DFT results

We ran r2SCAN meta-GGA on Pb replacing Sn (Pb_{Sn}) in stannite Cu2HgSnSe4 (substitution level 1/5) and found that its substitutional energy is 0.49 eV.